[PBEsol] Rb2AgInCl6 double perovskite, same cell size and shape as Cs2AgInCl6: average nearest-neighbor distance ⟨dNN⟩ = 2.770 angstrom, average Rb-site bond length (12 nearest neighbors) = 3.668 angstrom
[PBE] ZnFe2HfO6 (R3), +2.25% shear strain between [0001] and [11-20]: average nearest-neighbor distance ⟨dNN⟩ = 1.968 angstrom, shortest O–neighbor distance in the first coordination shell = 1.945 angstrom, longest O bond length in the first coordination shell = 2.291 angstrom
[PBE] Pt3Ge5S3Se5, 2D form: average nearest-neighbor distance ⟨dNN⟩ = 2.463 angstrom, separation of the outermost nuclei along the surface normal = 7.969 angstrom, unit cell dimension a = 3.752 angstrom, cell length b = 8.760 angstrom, average Pt-site bond length (3 nearest neighbors) = 2.494 angstrom
[PBE] GeSiN2O (Cm, #8), -1.5% strain along the [100] axis, no transverse cell relaxation: average nearest-neighbor distance ⟨dNN⟩ = 1.718 angstrom, shortest N–neighbor distance in the first coordination shell = 1.724 angstrom, longest N bond length in the first coordination shell = 1.849 angstrom
[PBEsol] Pd2CoNiO4 (P2/m), -4.5% uniaxial strain along [001], other dimensions held: average nearest-neighbor distance ⟨dNN⟩ = 1.874 angstrom, shortest Pd–neighbor distance in the first coordination shell = 1.912 angstrom, longest Pd bond length in the first coordination shell = 1.913 angstrom
[PBEsol] LaHg (Pm-3m, #221), same cell size and shape as LaZn: average nearest-neighbor distance ⟨dNN⟩ = 3.194 angstrom, average Hg-site bond length (8 nearest neighbors) = 3.194 angstrom
[r2SCAN] ScInO3 (P63/mmc), on the lattice of ScGaO3: average nearest-neighbor distance ⟨dNN⟩ = 2.000 angstrom, average In-site bond length (5 nearest neighbors) = 1.960 angstrom
[PBEsol] RhCo (P3m1, #156), (0001)-plane biaxial strain: +2.4%, cell clamped out of plane: average nearest-neighbor distance ⟨dNN⟩ = 2.509 angstrom, shortest Co–neighbor distance in the first coordination shell = 2.434 angstrom, longest Co bond length in the first coordination shell = 2.665 angstrom
[PBE] Li2CdSiO4 (C2221), +1.5% uniaxial strain along [001], other dimensions held: average nearest-neighbor distance ⟨dNN⟩ = 1.807 angstrom, shortest Cd–neighbor distance in the first coordination shell = 2.176 angstrom, longest Cd bond length in the first coordination shell = 2.240 angstrom
[PBEsol] Co6Ge2Si (P-6), on the lattice of Pt6Ge2Si: average nearest-neighbor distance ⟨dNN⟩ = 2.414 angstrom, mean radius of the first coordination shell around the cobalt site = 2.729 angstrom
[PBE] MgZn5O6 (P3m1, #156), same cell size and shape as CdZn5O6: average nearest-neighbor distance ⟨dNN⟩ = 2.038 angstrom, average Mg-site bond length (4 nearest neighbors) = 2.028 angstrom
[LDA] CrFePd6 (I4mm, #107), +1.5% strain along the [110] axis, no transverse cell relaxation (remark: doubtful: the run may have ended in a false, metastable or unconverged electronic or spin state): average nearest-neighbor distance ⟨dNN⟩ = 2.656 angstrom, shortest Fe–neighbor distance in the first coordination shell = 2.641 angstrom, longest Fe bond length in the first coordination shell = 2.708 angstrom
[PBE] GeSi5C6 (P3m1, #156), (0001)-plane biaxial strain: -4.5%, cell clamped out of plane: average nearest-neighbor distance ⟨dNN⟩ = 1.844 angstrom, shortest C–neighbor distance in the first coordination shell = 1.838 angstrom, longest C bond length in the first coordination shell = 1.968 angstrom
[LDA] MnPTe3, 2D form, both in-plane lattice constants changed by +1.5%: average nearest-neighbor distance ⟨dNN⟩ = 2.496 angstrom, separation of the outermost nuclei along the surface normal = 3.023 angstrom, shortest Mn–neighbor distance in the first coordination shell = 2.575 angstrom, longest Mn bond length in the first coordination shell = 2.575 angstrom
[PBEsol] Hf3ZrC2N2 (Pm), +1% uniaxial strain along [001], other dimensions held: average nearest-neighbor distance ⟨dNN⟩ = 2.279 angstrom, shortest N–neighbor distance in the first coordination shell = 2.275 angstrom, longest N bond length in the first coordination shell = 2.330 angstrom
[PBEsol] Re3S4Se2, 2D form: average nearest-neighbor distance ⟨dNN⟩ = 2.395 angstrom, separation of the outermost nuclei along the surface normal = 3.479 angstrom, unit cell dimension a = 3.096 angstrom, cell length b = 16.87 angstrom, average Re-site bond length (6 nearest neighbors) = 2.435 angstrom
[PBE] Ba2TiSnO6 (Fm-3m, #225), (110)-plane biaxial strain: +2.25%, cell clamped out of plane: average nearest-neighbor distance ⟨dNN⟩ = 2.209 angstrom, shortest Ti–neighbor distance in the first coordination shell = 2.016 angstrom, longest Ti bond length in the first coordination shell = 2.043 angstrom
[rev-vdW-DF2] Sn4Se3Te (P4mm, #99), same cell size and shape as Pb4Se3Te: average nearest-neighbor distance ⟨dNN⟩ = 2.900 angstrom, average Sn-site bond length (6 nearest neighbors) = 3.141 angstrom
[PBEsol] ScRuFe2O6 (R3, #146), [0001]–[11-20] shear strain: +2.25%: average nearest-neighbor distance ⟨dNN⟩ = 1.946 angstrom, shortest O–neighbor distance in the first coordination shell = 1.893 angstrom, longest O bond length in the first coordination shell = 2.214 angstrom
[r2SCAN] In2AlBi3 (P3m1, #156), same cell size and shape as In2AlSb3: average nearest-neighbor distance ⟨dNN⟩ = 2.755 angstrom, average Bi-site bond length (4 nearest neighbors) = 2.786 angstrom
[PBEsol] beta-Nb2N (P-31m), +2.4% biaxial strain in the (0001) plane, other dimensions held: average nearest-neighbor distance ⟨dNN⟩ = 2.180 angstrom, shortest N–neighbor distance in the first coordination shell = 2.179 angstrom, longest N bond length in the first coordination shell = 2.182 angstrom
[rev-vdW-DF2] SnCdS2 (P-6m2, #187), same cell size and shape as SnHgS2: average nearest-neighbor distance ⟨dNN⟩ = 2.555 angstrom, average Cd-site bond length (3 nearest neighbors) = 2.415 angstrom
[PBEsol] SnSi3O8 (Cmmm, #65), +2.4% strain along the [100] axis, no transverse cell relaxation: average nearest-neighbor distance ⟨dNN⟩ = 1.821 angstrom, shortest Si–neighbor distance in the first coordination shell = 1.784 angstrom, longest Si bond length in the first coordination shell = 1.909 angstrom
[PBEsol] TeN2 (P6_3/mmc, #194), same cell size and shape as WN2: average nearest-neighbor distance ⟨dNN⟩ = 1.550 angstrom, average Te-site bond length (6 nearest neighbors) = 2.126 angstrom
[PBEsol] K2PdF4 (I4/mmm, #139), same cell size and shape as K2PtF4: average nearest-neighbor distance ⟨dNN⟩ = 2.227 angstrom, average Pd-site bond length (6 nearest neighbors) = 2.164 angstrom
[PBEsol] CdZrO3 (R3c), +3% uniaxial strain along [1-100], other dimensions held: average nearest-neighbor distance ⟨dNN⟩ = 2.103 angstrom, shortest Cd–neighbor distance in the first coordination shell = 2.243 angstrom, longest Cd bond length in the first coordination shell = 2.544 angstrom
[rev-vdW-DF2] MnHfO2Br2 (Pmm2, #25), +3.6% strain along the [010] axis, no transverse cell relaxation: average nearest-neighbor distance ⟨dNN⟩ = 2.280 angstrom, shortest Mn–neighbor distance in the first coordination shell = 2.216 angstrom, longest Mn bond length in the first coordination shell = 2.518 angstrom
[PBEsol] MnTe (P6_3/mmc, #194), [0001]–[1-100] shear strain: +0.75%: average nearest-neighbor distance ⟨dNN⟩ = 2.773 angstrom, shortest Mn–neighbor distance in the first coordination shell = 2.772 angstrom
[PBEsol] YTiGe (P4/nmm), +2.4% biaxial strain in the (001) plane, other dimensions held: average nearest-neighbor distance ⟨dNN⟩ = 2.835 angstrom, shortest Ge–neighbor distance in the first coordination shell = 2.751 angstrom, longest Ge bond length in the first coordination shell = 3.162 angstrom
[PBE] Ru4Co3Ni (P4/mmm, #123), same cell size and shape as Fe4Co3Ni: average nearest-neighbor distance ⟨dNN⟩ = 2.459 angstrom, average Ru-site bond length (8 nearest neighbors) = 2.464 angstrom
[PBE] Hf2TiN3 (P-3m1, #164), (0001)-plane biaxial strain: +4.5%, cell clamped out of plane: average nearest-neighbor distance ⟨dNN⟩ = 2.278 angstrom, shortest N–neighbor distance in the first coordination shell = 2.262 angstrom, longest N bond length in the first coordination shell = 2.342 angstrom
[r2SCAN] W3MoGeSi7 (Pm, #6), (010)-plane biaxial strain: -3%, cell clamped out of plane: average nearest-neighbor distance ⟨dNN⟩ = 2.521 angstrom, shortest Ge–neighbor distance in the first coordination shell = 2.549 angstrom, longest Ge bond length in the first coordination shell = 2.623 angstrom